ordered SiSe1.5S0.5, 2D form
functional: PET-OMAD-S (machine-learned potential)
ΔE_f: -0.47 eV/atom

Cd5SeTe4 [R3m]
functional: r2SCAN
remark: doubtful: it includes the strain energy of another functional's geometry
ΔE_f: -0.59 eV/atom

InGa2Al2Sb5 [R3m]
functional: PBE+D4
remark: doubtful: it includes the strain energy of another functional's geometry
ΔE_f: -0.05 eV/atom

Al2B2Sb3P [Fmm2, no. 42]
functional: PBEsol
ΔE_f: 0.20 eV/atom

Ga2AlSbAs2 [C2, no. 5]
functional: PBE
remark: doubtful: it includes the strain energy of another functional's geometry
ΔE_f: -0.29 eV/atom

ordered In0.5Ga0.5S [R3m, no. 160], 2D form, 1-layer slab
functional: PBE+D3(BJ)
ΔE_f: -0.58 eV/atom

GaSbP6 [R3m, no. 160]
functional: r2SCAN
remark: doubtful: it includes the strain energy of another functional's geometry
ΔE_f: 0.02 eV/atom

NiCu2 intermetallic [Fm-3m, no. 225]
functional: PBE
ΔE_f: 0.44 eV/atom

Pb2BiSb3O6S6 [P1, no. 1]
functional: LAK
remark: doubtful: it includes the strain energy of another functional's geometry
ΔE_f: -0.86 eV/atom

LiSi2N3 [Cmc21, no. 36]
functional: r2SCAN
ΔE_f: -1.37 eV/atom

MoP (molybdenum phosphide) [P63/mmc, no. 194]
functional: r2SCAN
ΔE_f: -0.65 eV/atom

GaTaTe4 (gallium tantalum telluride) [P2/m, no. 10], 2D form, 1-layer slab
functional: r2SCAN
remark: doubtful: it includes the strain energy of another functional's geometry
ΔE_f: -0.21 eV/atom

2H-SnS2 [P-3m1]
functional: PBE+D3(BJ)
ΔE_f: -0.56 eV/atom
measured: formation enthalpy -40 kcal/mol, or -0.578 eV/atom (berndtite)

ZrTi5N6 (zirconium titanium nitride) [C2/m, no. 12]
functional: PET-MAD-S 1.6 (machine-learned potential)
ΔE_f: -1.96 eV/atom

TiSSe [P3m1, no. 156], 2D form, 1-layer slab
functional: PBEsol
remark: doubtful: it includes the strain energy of another functional's geometry
ΔE_f: -1.24 eV/atom

Zn6S2Se3Te [Pm, no. 6]
functional: PBEsol
ΔE_f: -0.64 eV/atom